Calculated properties

r2SCAN+U gives Ni2ZnGeO5 (C2) a theoretical density of 6.14 g/cm³ and a decomposition energy ΔE_d (compound minus competing phases) of 43 meV per atom. r2SCAN predicts that Th4C5 (I-42d) has a theoretical density of 10.79 g/cm³, a decomposition energy ΔE_d (compound minus competing phases) of 109 meV per atom, a cohesive energy per atom of 7.16 eV atom⁻¹ and a density of states at the Fermi level of 0.44 per eV per atom. r2SCAN gives PtIrMn2 (P4/mmm) (remark: the crystal is unstable) an energy required to release solid manganese of 0.68 eV per Mn atom. r2SCAN predicts that Be2NiSc(02-21) surface (R-3m) (ISPIN = 1) has a surface energy per unit area of 1.91 J/m². r2SCAN+U gives Al2Fe2Co5Li5O14 (P2/m) a theoretical density of 4.85 g/cm³ and a decomposition energy ΔE_d (compound minus competing phases) of 26 meV per atom. r2SCAN predicts that Mn2SrGe (Pmmn) has a maximum magnetic moment on an individual atom of 3.89 μ_B, a saturation magnetisation μ_0M_s of 0.04 T, an absolute DOS spin polarization at E_F of 39 % and an energy of the lowest non-ferromagnetic order relative to the ferromagnetic state of -34 meV per magnetic atom. r2SCAN+rVV10 gives Bi5Ga3 (P3m1) an E_f of 0.01 eV atom⁻¹. r2SCAN predicts that Mn4N3 (C2/m) has a volume of 10.2 A^3/atom.